Computed values

crystal & symmetry & system & functional & remark & result & experiment \\
\hline
Sc₃PbN & Pm3̄m, no. 221 & - & RPA on RPBE's orbitals, for r2SCAN+rVV10's lowest face & - & surface energy by the RPA 1.23 J/m² & - \\
LiCo2Ge & Fm-3m & interstitial H & r²SCAN & - & binding energy of one added H atom -0.52 eV; volume that one added H atom takes up 3.3 Å³; change of the cell's net moment with one H atom added 0.02 μB & - \\
Hf2BeB3 & Pmm2 & - & r²SCAN & - & magnetic moment 0.0 μB per atom & - \\
barite-type strontium sulfate & - & - & r²SCAN & - & formation energy -2.4 eV per atom & formation enthalpy = -1444.7 kJ/mol (298 K) \\
geikielite (magnesium metatitanate) & - & (10-14)-oriented surface & r2SCAN+rVV10 & about 1.6 eV less on a face of like energy & semilocal electron affinity 3.62 eV; semilocal ionisation energy 7.69 eV & - \\
InAl$_{3}$As$_{4}$ & P-43m & - & HSE06 & - & computed band gap 2.2 eV & - \\
Mg2Ga2SeS4 & P-3m1 & - & r2SCAN+rVV10 & - & shear modulus 27 GPa; Young's modulus 67 GPa & - \\
CO$_{2}$ (carbon dioxide) & Cmce & - & r2SCAN+rVV10 & - & depth of the self-trapped hole's level 0.73 eV; hole self-trapping energy 0.023 eV & - \\
L21 Co$_{2}$MnAl(110) slab & - & - & r²SCAN & - & adsorption energy of H by r2SCAN -1.07 eV; adsorption energy of S by r2SCAN -2.822 eV; adsorption energy of H less that of S by r2SCAN 1.75 eV & - \\
Ag$_{16}$Cu$_{8}$AuO$_{4}$(PO$_{4}$)$_{7}$ & P1 & - & r²SCAN & - & density 6.29 g/cm³; energy above competing phases 117 meV/atom; cohesive energy 4.15 eV/atom & - \\
NbAu$_{2}$(10-11) slab & P6/mmm & - & BEEF-vdW, on RPBE's structures & - & adsorption energy of CO by BEEF-vdW -1.20 eV & - \\
PrScO$_{3}$ (praseodymium scandate) & Pnma & neutral O vacancy defect & r²SCAN & 4f moments left out & change of the net moment by a vacancy 0.00 μB & - \\
KPd$_{6}$Se$_{2}$ & P4/mmm & - & r²SCAN & - & formation energy -0.4 eV per atom & - \\
thortveitite (scandium disilicate) & C2/m & - & r2SCAN+U & - & density 3.39 g/cm³; energy above competing phases -31 meV/atom & density = 3.3 g/cm³ (thortveitite) \\
LaScCu4 & P6/mmm & - & r²SCAN & - & density 6.75 g/cm³; energy above competing phases 8 meV/atom; cohesive energy 4.13 eV/atom; states at Fermi level 0.59 per eV per atom & - \\
Zr$_{8}$C$_{4}$O$_{3}$ & C2/m & - & r²SCAN & - & formation energy -1.7 eV per atom & - \\